Computed values

Task: estimate the PET-OMat-S (machine-learned potential) result for Pt2Ni2CuRu3 (space group Fmmm).
Answer: E_form 0.1 eV/atom

Q: What does MS-PBEl give for cubic Ti2RuRh (space group Fm-3m, No. 225)?
A: The E_form is -0.8 eV/atom.

Q: What does r2SCAN meta-GGA give for trigonal HfZrO2 (space group P321, No. 150)?
A: The E_form is -2.8 eV/atom.

Task: estimate the PET-OMAD-S (machine-learned potential) result for hexagonal Li6AsP (space group P-6m2, No. 187).
Answer: E_form -0.7 eV/atom

Q: What does DFT (PBEsol) give for Rh2CuGa (space group Fm-3m)?
A: The E_form is -0.4 eV/atom.

Q: What does DFT-LDA give for cubic MgO2 (space group Pa-3, No. 205) (remark: doubtful: it includes the strain energy of another functional's geometry)?
A: The E_form is -1.9 eV/atom.
In the lab, MgO2 (Pa-3) shows a formation enthalpy of -148.9 kcal/mol (298 K).

Task: estimate the r2SCAN meta-GGA result for tetragonal AuBO2 (space group I-42d, No. 122).
Answer: E_form -1.2 eV/atom

Task: estimate the rSCAN result for orthorhombic CsRbAuP (space group Ama2, No. 40) (remark: doubtful: it includes the strain energy of another functional's geometry).
Answer: E_form -0.5 eV/atom

Q: What does DFT (PBEsol) give for hexagonal YZrPt4Al2 (space group P-6m2, No. 187)?
A: The E_form is -1.1 eV/atom.

Q: What does HSE06 hybrid DFT give for A15 Mo3Sn (space group Pm-3n, No. 223)?
A: The E_form is 0.1 eV/atom.

Task: estimate the AM05 result for monoclinic Cu4Hg2SiGeS8 (space group Pm, No. 6) (remark: doubtful: it includes the strain energy of another functional's geometry).
Answer: E_form -0.3 eV/atom

Q: What does DFT-LDA give for BaMgTe2 (space group R-3m) (remark: doubtful: it includes the strain energy of another functional's geometry)?
A: The E_form is -1.2 eV/atom.

Q: What does BEEF-vdW give for cubic Y2PdAg (space group Fm-3m, No. 225)?
A: The E_form is -0.6 eV/atom.

Task: estimate the DFT-LDA result for trigonal In3PBi2 (space group P3m1, No. 156).
Answer: E_form 0.0 eV/atom

Task: estimate the r2SCAN meta-GGA result for orthorhombic MgZn3S3Te (space group Amm2, No. 38).
Answer: E_form -1.0 eV/atom

Q: What does r2SCAN meta-GGA give for CdSnAsBi (space group I212121)?
A: The E_form is 0.0 eV/atom.

Task: estimate the PET-OMat-S (machine-learned potential) result for hexagonal BaPt3Cu2 (space group P6/mmm, No. 191).
Answer: E_form -0.5 eV/atom

Task: estimate the r2SCAN+SOC result for hexagonal Ti2RuPtGa2 (space group P-6m2, No. 187).
Answer: E_form -0.7 eV/atom

Task: estimate the DFT (PBEsol) result for tetragonal AgCu2AsTe4 (space group I-42m, No. 121).
Answer: E_form 0.0 eV/atom

Q: What does SCAN give for trigonal RbTlHfF6 (space group P312, No. 149)?
A: The E_form is -3.4 eV/atom.

Task: estimate the PET-OMat-S (machine-learned potential) result for orthorhombic Mg2CuGa3 (space group Pmm2, No. 25).
Answer: E_form -0.1 eV/atom

Task: estimate the r2SCAN meta-GGA result for tetragonal GeTe3 (space group P4/mmm, No. 123).
Answer: E_form 0.1 eV/atom

Task: estimate the AM05 result for CaCoPH (space group R-3m) (remark: doubtful: it includes the strain energy of another functional's geometry).
Answer: E_form -0.6 eV/atom

Q: What does DFT-LDA give for rhombohedral Hg4SSeTe2 (space group R3m, No. 160) (remark: doubtful: it includes the strain energy of another functional's geometry)?
A: The E_form is -0.1 eV/atom.

Q: What does DFT (PBEsol) give for Cd2V2O7 (space group C2/m)?
A: The E_form is -2.0 eV/atom.

Task: estimate the r2SCAN+D3(BJ) result for tetragonal RbKZnO2 (space group I4mm, No. 107).
Answer: E_form -1.4 eV/atom

Q: What does r2SCAN meta-GGA give for rhombohedral CuAuV2O6 (space group R3, No. 146) (remark: doubtful: it relaxed to a cell whose proportions differ from the given one's by over 8%)?
A: The E_form is -1.7 eV/atom.

Q: What does PET-OMAD-S (machine-learned potential) give for trigonal BaCaZn2Si2 (space group P-3m1, No. 164)?
A: The E_form is -0.4 eV/atom.

Task: estimate the HSE06+D3(BJ) result for InSbS3 (space group C2/m).
Answer: E_form -0.5 eV/atom

Q: What does PET-OMat-S (machine-learned potential) give for orthorhombic Ca6Ni3PdRh2 (space group Immm, No. 71)?
A: The E_form is -0.2 eV/atom.

Q: What does PET-OMAD-S (machine-learned potential) give for rhombohedral CaCd2Zn2Se5 (space group R3m, No. 160)?
A: The E_form is -0.8 eV/atom.

Task: estimate the HSE06+D3(BJ) result for trigonal TiReS2Te2 (space group P3m1, No. 156).
Answer: E_form -0.6 eV/atom